Q: What does PW91 give for TaSiC2 in P63mc?
A: The DOS at the Fermi level is 0.371 states/eV per atom.

Task: estimate the AM05 result for rock-salt TiC in Fm-3m (at 12 GPa).
Answer: calculated band gap 0.0 eV

Q: What does DFT-LDA give for In5GaN6 in Cm (remark: doubtful: the gap is so narrow that the bands may be crossed or inverted)?
A: The calculated band gap is 0.0 eV.

Q: What does rev-vdW-DF2 give for InGaTe2 in P4/ncc?
A: The E_form is -0.3 eV per atom.